Formula, Symmetry, Case, Functional, Remark, Result
TiAlN2, "I4_1/amd, #141", "bound S–vacancy pair, with the vacancy on the N site,, S, neighbours 3×Al, 3×Ti, 2×N, cost of the vacancy included, S extracted from H2S liberating H2, removed N returned to the pure element", r2SCAN, not checked against measurements, solution energy (without zero-point energy) 4.17 eV; solution energy (with zero-point energy) 4.11 eV
α-cristobalite SiO2(101) with 4.9 single silanols per nm², -, "reaction Mg-O-H* + InMe3 → Mg-O-InMe2* + CH4 (next cycle's ligand exchange; following O-H* + MgCp2 → O-Mg(C5H5)* + CpH and then O-Mg(C5H5)* + H2O → O-Mg(OH)* + CpH; the grafted Mg is bonded to two O and one OH of the surface), 1.63 nm² cell", r²SCAN+rVV10, not checked against measurements; the reference surface relaxed to a lower form; the starting fragment isn't quite the equation's, "adsorption energy before reaction (negative if bound) -1.15 eV; reaction energy (from the separated reactants to the separated products) -2.26 eV; reaction energy (from the separated reactants to the adsorbed products, before desorption) -2.37 eV; desorption energy of the gaseous product 0.11 eV"
"Mg-W codoped zincblende AlN with 6.25% and 2.08% of the cations replaced, respectively", -, "fully relaxed, single Al44Mg3WN48 SQS", HSE06 on r²SCAN+rVV10 geometries, not checked against measurements, highest filled level relative to the wurtzite phase's (aligned at the anions) 0.01 eV; lowest empty level relative to the wurtzite phase's (aligned at the anions) 0.25 eV
H diffusing outward at the Rh(100) surface, -, "most weakly bound atom of a 10.4 atoms/nm² H adlayer (6 per cell), the rest remaining adsorbed, from its most stable site at a depth of 2.15–4.3 Å to its most stable subsurface site within 2.15 Å of the surface", BEEF-vdW on rescaled rev-vdW-DF2 geometries, not checked against measurements; the saddle leads to a state with another adatom moved, overall barrier (without zero-point energy) 0.40 eV
silicon, -, "Pt-C pair (Pt_Si–C_i), minimum-energy configuration at every charge state", HSE06, -, "change in formation energy at a hydrostatic volume change of -1.5% (charge -1, Fermi level at the valence band top) 3 meV; change in formation energy at a hydrostatic volume change of +1.5% (charge -1, Fermi level at the valence band top) -4 meV; change in formation energy at -2% biaxial strain in the (001) plane in the most favourable orientation (charge -1, Fermi level at the valence band top) -672 meV; change in formation energy at +2% biaxial strain in the (001) plane in the most favourable orientation (charge -1, Fermi level at the valence band top) -480 meV; change in formation energy at -1% strain under uniaxial stress along [110] in the most favourable orientation (charge -1, Fermi level at the valence band top) -213 meV; change in formation energy at +1% strain under uniaxial stress along [110] in the most favourable orientation (charge -1, Fermi level at the valence band top) -161 meV"
amorphous In-Ga-Zn oxide (In:Ga:Zn = 4:2:3), -, "O atom (bonded to 4 In; 2.38 Å from the defect) at an O vacancy holding one H (charge -1; as H on metal; the missing O was bonded to 3 In and 1 Zn; nearest metals In at 2.0 Å, In at 2.0 Å, Zn at 2.3 Å, In at 2.7 Å and Zn at 3.2 Å)", r2SCAN, "such values missed their lab check; a learned potential made the glass; it may ionize in a larger cell; metals trap two of the electrons, and in HSE06 such forms are almost never as stable as charge +1", quadrupole coupling C_Q of ¹⁷O -4.43 MHz; field-gradient asymmetry η 0.69
cubic diamond (carbon), -, "vanadium substitutional, charge 0, spin 1/2, about D2d symmetry, nucleus: C with 4 C at 1.51 to 1.56 Å, 2.56 Å from the atom with the most spin, mean of 4 alike", HSE06, -, isotropic ¹³C hyperfine coupling a 0.75 MHz; axial ¹³C hyperfine coupling b (A∥ = a + 2b) 1.01 MHz; net spin on the atom (in its Voronoi cell) 0.002 electrons
clean hexagonal La2O3(0001), -, "surface O atom (bonded to 3 La, and to Mo of the adsorbate; 0.3 Å above the adsorbate-free surface's top heavy atom) beside intact adsorbed MoO2Cl2, adsorption density 0.83 nm⁻²", r²SCAN on r²SCAN+rVV10 geometries, -, Bader charge of O (ground state) -1.22 e
polar orthorhombic (Pca21) HfO2 with Y on 6.25% of the cation sites and compensating vacancies on 1.56% of the O sites, -, "(111) film at 0% biaxial strain, one quasi-random Hf30Y2O63 cell, uniform polarization reversal with oxygen crossing the cation planes, through Pbcm", r²SCAN+rVV10, not checked against measurements, "switching barrier 165.1 meV per formula unit; energy of the reversed state relative to the start, with the dopants left in place 3.1 meV per formula unit; spontaneous polarization (half the charge switched along c) 67.5 μC/cm²; spontaneous polarization (normal to the film) 39.2 μC/cm²"
the reaction CH3OH* → CH2OH* + H* on Mo(321) precovered with 10.8 F per nm², -, 1.11 nm² cell, r²SCAN+rVV10//rev-vdW-DF2, not checked against measurements, reaction energy (each species adsorbed separately) 0.59 eV
a free-standing (111) film of 6 cation layers cut from polar orthorhombic (Pca21) ZrO2, -, "polar axis c, with 1 × (OH⁻ added on the positive face and H⁺ added on the negative face), doped with 2 Gd for Zr and 1 O vacancy per 46 Å² cell, dopants in the middle layers", one-shot HSE06 on r²SCAN+rVV10 orbitals and geometries, not checked against measurements; the doped film is only metastable, solution energy (taking up bixbyite Gd2O3 and giving off monoclinic ZrO2) 0.157 eV per Gd
alpha-aluminum oxide, -, "Hf-O pair (Hf_Al–O_i), minimum-energy configuration at every charge state", DD-r²SCAN, not checked against measurements, transition level above valence band (+2/+1) 1.42 eV; pressure coefficient of the transition level's height above the valence band (+2/+1) -5 meV/GPa; pressure coefficient of the transition level's depth below the conduction band (+2/+1) 55 meV/GPa
amorphous oxide of Ga and Zn in the atomic ratio 5:1, -, "O atom (neighbours Ga at 1.81 Å (which has 4 O), Ga at 1.92 Å (5 O), Zn at 2.02 Å (4 O)), defect-free, melt-quenched sample 5, broadened by 1 eV, energy scale aligned to the experimental peak of ZnO", LAK with a full core hole on r²SCAN geometries, such values missed their lab check; a learned potential made the glass, onset of the O K-edge absorption (where the cross-section reaches 0.25 Mb) 532.10 eV; centroid of the O K-edge absorption (over 528 to 548 eV) 538.80 eV; peak energy of the O K-edge absorption (1st of 3 peaks) 534.4 eV; peak energy of the O K-edge absorption (2nd of 3 peaks) 540.2 eV; peak energy of the O K-edge absorption (3rd of 3 peaks) 543.9 eV
"aqueous cleavage of the Ge-Si bond of GeH2-Si on an edge of a ten-atom cage cut from silicon and capped with H, as on a (100) face, with Si elsewhere (a cluster model of SiGe) by water", -, "3 additional explicit water molecules, pure water, direct pathway without an adduct", LC-ωPBE-D3(BJ)/SMD//B3LYP-D4, this method missed its lab check, "Gibbs energy of the reactant complex relative to the separated reactants (25 °C) 15.3 kJ/mol; Gibbs energy of the intermediate relative to the separated reactants (with the bond broken and a new group on the center, 25 °C) 176.2 kJ/mol; Gibbs energy of the product complex relative to the separated reactants (25 °C) 54.0 kJ/mol"
"aqueous conversion of [Fe(CH2N5)2(H2O)4] (octahedral, quintet, ligand bound by 2 ring N) to [Fe(CH2N5)(CH3N5)(OH)(H2O)3] (octahedral, quintet, ligand bound by 2 ring N, protonated at ring N)", -, "balanced by liquid water; ligand, in any protonation state: 5-aminotetrazolate", r²SCAN-D4/SMD//B3LYP-D4 with no outer waters, not checked against measurements, standard Gibbs energy change at 25 °C 12.3 kJ/mol
"InGaZnO4 (amorphous, low density, 4.75 g/cm³)", -, hydroxyl's O at interstitial H (charge +1), HSE06 ΔSCF on r²SCAN geometries, a learned potential made the glass; some sites aren't minima in HSE06; some sites include a lasting rearrangement of the glass, scatter (1σ) of the core-level O 1s binding-energy shift (over 33 sites) 0.33 eV
amorphous In-Ga-Zn oxide (In:Ga:Zn = 1:3:6), -, "Zn atom (bonded to 4 O; 2.32 Å from the defect) at interstitial H (charge +1; as a hydroxyl; nearest metals Ga at 2.2 Å, Zn at 2.3 Å, Zn at 2.3 Å, Zn at 2.7 Å and Zn at 2.8 Å)", r2SCAN, such values missed their lab check; a learned potential made the glass; includes a lasting rearrangement of the glass, quadrupole coupling C_Q of ⁶⁷Zn -13.9 MHz; field-gradient asymmetry η 0.83
baddeleyite-type hafnia, -, "Nb-Si pair (Nb_Hf–Si_Hf), charge -2, spin 1/2, about C1 symmetry, nucleus: O with 3 Hf at 2.07 to 2.13 Å, 3.94 Å from the atom with the most spin", DD-PBE0 on HSE06 geometries, may be spin-contaminated, isotropic ¹⁷O hyperfine coupling a 41.5 MHz; axial ¹⁷O hyperfine coupling b (A∥ = a + 2b) 4.45 MHz; quadrupole coupling eQVzz/h of ¹⁷O 0.95 MHz; net spin on the atom (in its Voronoi cell) -0.048 electrons
"regular Al–O bond, near-interface, Al2SiO5 on GaN(0001)", -, "1.4 Å into the amorphous Al2SiO5 from interface 1, the Ga face, (0001), of GaN against Al2SiO5, total charge 0, reaction: Al-O + H2 → Al-H + H-O", r²SCAN + harmonic transition-state theory, one path at one site in one model; the bonds that change differ from those named; only H's modes are counted; no tunnelling; not checked against measurements, "kinetic isotope effect on the forward rate, hydrogen over deuterium (at 125 °C) 2.6; kinetic isotope effect on the forward rate, hydrogen over deuterium (at 400 °C) 2.2; kinetic isotope effect on the reverse rate, hydrogen over deuterium (at 125 °C) 4.0; kinetic isotope effect on the reverse rate, hydrogen over deuterium (at 400 °C) 2.4"
amorphous oxide of In and Zn in the atomic ratio 5:1, -, "O atom (bonded to 2 In and 1 Zn at 1.89 to 2.12 Å), quenched structure 4, no defects", r2SCAN, such values missed their lab check; a learned potential made the glass, quadrupole coupling C_Q of ¹⁷O 6.38 MHz; field-gradient asymmetry η 0.57
bare Ir(111) surface, -, "C atom (bonded to H, 2 C and Ir; one of 5 alike) of intact adsorbed (1,3-cyclohexadiene)(methylcyclopentadienyl)iridium, adsorption density 0.98 nm⁻²", RPBE ΔSCF on r²SCAN+rVV10 geometries, "not checked against measurements; partly dissociated, with a bond stretched by over 18%", "core-level C 1s binding-energy shift (relative to C bonded to H, 2 C and Ir in gaseous Ir(MeCp)(chd), a mean over 5 such atoms, after adding the adsorbate-free surface's work function) -0.41 eV"
"H2O on Si-precovered (15.3 nm⁻²) Ni-terminated δ-Ni2Si(100), b<a<c", -, 1.05 nm² of surface per periodic cell, rev-vdW-DF2, -, net Bader charge on the adsorbate -0.04 e; work function change on adsorption -0.30 eV; highest harmonic wavenumber of the adsorbate 3580 cm-1
"Cl/Si0.5Ge0.5(100)-(2×1) with two Cl per dimer, one on each atom", -, "C atom (in C2H5Zn; bonded to 3 H and C) of reacted ZnEt2 (split into C2H5ClZn (with Cl from the slab, on Cl) and C2H5 (on Ge)), adsorption density 0.82 nm⁻²", r²SCAN ΔSCF on r²SCAN+rVV10 geometries, "its lab check passed, but had no case like this; one random arrangement of the alloy; other products may be lower", "core-level C 1s binding energy (from the vacuum level of the adsorbate-free surface, calibrated to one measured line) 289.93 eV"
LaNiO3(001)/Pca2_1-Hf0.5Zr0.5O2(001)/LaNiO3(001) heterostructure in short circuit with LaO electrode termination at both interfaces, -, "8 cation planes thick, ordered alloy, cubic perovskite LaNiO3 strained to fit the film, abrupt single-domain model, polarization counted from cubic fluorite", r²SCAN+rVV10, this method missed its lab check; the electrode is strained by up to 6.2%; an electrode reconstructed; includes any change in the interface's bonding, change in the electron barrier on polarization switching (pointing away from the electrode minus toward it) 0.37 eV; effective screening length 0.032 Å